{"formula": "Fe2S3", "sg": "R-3", "xc": "HSE", "net spin moment [Bohr magnetons per atom]": 0.40}
{"formula": "TiMoTaO6", "sg": "P-31c", "case": "-1.5% uniaxial strain along [11-20]", "xc": "HSE", "max. atomic spin moment m_s [Bohr magnetons]": 2.506}
{"formula": "FeCo4Cu3", "sg": "Pmmm", "case": "+1% (100) biaxial strain", "xc": "EAM (force field)", "E(ε) − E(0) [meV per atom]": 0.807, "average in-plane stress (σ_xx + σ_yy)/2 (tensile > 0) [GPa]": 1.050}
{"formula": "Sn3Ge2Si7", "sg": "P3m1", "case": "(11-20) plane strained biaxially by +2%, remaining dimensions unchanged", "xc": "HSE", "calculated lowest direct bandgap [eV]": 0.504}
{"formula": "FeNi4PdSb", "sg": "P4/mmm", "case": "at the lattice parameters of FePt4PdSb", "xc": "GGA-PBEsol", "net spin moment [Bohr magnetons per atom]": 0.00}
{"formula": "La3YAu4Pb4", "sg": "C2/m", "xc": "optB86b-vdW", "calculated bandgap [eV]": 0.00}
{"formula": "C8H4N2S2", "sg": "P21/c", "case": "at 4 gigapascals", "xc": "DFT-LDA", "remark": "doubtful", "electron band mass [m_0]": 3.94}
{"formula": "Ag2CdSnSe2Te2", "sg": "C2", "xc": "HSE", "calculated bandgap [eV]": 0.69}
{"formula": "corundum-type In2S3", "case": "ε_[11-20] = +0.5%, uniaxial", "xc": "GGA-PBEsol", "electron band mass [m_0]": 0.07}
{"formula": "SrMg2AlGe", "sg": "I4mm", "xc": "r²SCAN", "calculated bandgap [eV]": 0.00}
{"formula": "MgCeCu2", "sg": "P63/mmc", "xc": "MACE-MPA-0 (machine-learned potential)", "E_form [eV/atom]": -0.12}
{"formula": "ZrIr3Ge4", "sg": "Pm", "xc": "GGA-PBEsol", "D(E) averaged from about 0.2 eV below to about 0.2 eV above E_F [states/eV per atom]": 0.427}